Calculated properties

Task: estimate the optB88-vdW result for barium hexafluoronickelate(IV) in R-3m.
Answer: theoretical direct gap Eg,dir 1.569 eV

Task: estimate the HSE06+D3(BJ) result for Hf2ZrS2Se4 in C2/m (-3% biaxial strain in the (001) plane).
Answer: theoretical direct gap Eg,dir 0.927 eV, energy difference ΔE with respect to the unstrained lattice 13.12 meV/atom and mean in-plane stress (negative in compression) -3.304 GPa

Q: What does DFT-r2SCAN give for Ba2CaS3 in P-3m1?
A: The formation energy from the elements is -2.40 eV per atom.

Q: What does DFT-r2SCAN give for Ca6TiS8 in Fm-3m?
A: The density ρ is 2.550 g/cc, the average nearest-neighbor distance is 2.664 Å, the unit-cell edge length a is 11.24 Å and the average Ti-site bond length (6 nearest neighbors) is 2.497 Å.

Task: estimate the PET-OMat-S+D3(BJ) (machine-learned potential) result for chalcopyrite MgSiAs2 in I-42d (-1% biaxial strain in the (110) plane).
Answer: atomic volume 23.0 Å3/atom

Task: estimate the DFT-r2SCAN result for Fe3Ge in Fm-3m (+2.4% uniaxial strain along [111], other dimensions held).
Answer: average nearest-neighbor distance 2.497 Å, shortest Fe–neighbor distance in the first coordination shell 2.496 Å and maximum first-shell bond length around iron 2.554 Å

Q: What does HSE06+D3(BJ) give for AlSiS in R-3m (-0.75% biaxial strain in the (0001) plane)?
A: The theoretical E_gap is 1.36 eV.

Q: What does DFT-HSE06 give for Li3YP2 in P-3m1?
A: The theoretical E_gap is 0.83 eV.

Q: What does DFT-r2SCAN give for BePbZn2S4 in I-42m?
A: The theoretical direct gap Eg,dir is 2.451 eV.

Task: estimate the DFT-PBEsol result for RuCoAl in Cmcm (-0.8% biaxial strain in the (001) plane).
Answer: theoretical E_gap 0.00 eV

Q: What does DFT-PBEsol give for MgScNS in P4/mmm (remark: doubtful: the k-mesh, or the interpolation on it, may be too coarse)?
A: The mean high-frequency relative permittivity is 10.13.

Task: estimate the DFT-r2SCAN result for B1 indium nitride (+1.5% uniaxial strain along [110]).
Answer: energy difference ΔE with respect to the unstrained lattice 2.439 meV/atom and uniaxial stress (+ tensile, − compressive) 4.074 GPa

Q: What does DFT-r2SCAN give for Ba2AlIn3O8 in P3?
A: The mean high-frequency relative permittivity is 3.434, the zero-frequency electronic refractive index (directional average) is 1.853 and the double refraction (ne − no) is -0.083.

Q: What does PBEsol+SOC give for Y3Pd2Al in P4/mmm?
A: The theoretical E_gap is 0.00 eV.

Task: estimate the DFT-HSE06 result for TiNbNi in Ima2.
Answer: theoretical E_gap 0.00 eV

Task: estimate the DFT-HSE06 result for AlB2-type tantalum diboride in P6/mmm (+2.4% biaxial strain in the (10-10) plane).
Answer: lowest Γ-point phonon frequency excluding acoustic modes (imaginary reported as negative) 331.7 cm^-1